Computed values

compound & case & method & remark & bond distance R(Si–O) [angstrom] & d_min(Si–C) [angstrom] & longest Si–C bond [angstrom] & Si–Cl(ads) bond length [angstrom] \\
\hline
silylated SiO2 (α-cristobalite, (101) face) with 2.4 –OSi(CH₃)₃ and 2.4 residual OH per nm² & surface Si atom (bonded to O and 2 C, and to Cl of the adsorbate; 1.4 Å below the adsorbate-free surface's top heavy atom) beside reacted BCl3 (split into CH3BCl2 (with CH3 from the slab, with no bond to the surface) and Cl (on Si)), surface concentration Γ = 0.61 nm⁻² & r2SCAN+rVV10 & one of several forms of this termination; other products may be lower & 1.65 & 1.84 & 1.85 & 2.08 \\